Computed values

r²SCAN predicts that the (110) facet of InGaNAs (Pmc21) (16.4 Å thick film) has an average nearest-neighbor distance of 2.116 Å, a slab thickness d between the centres of the outermost atoms of 15.32 Å and a min. internuclear distance of 1.822 Å.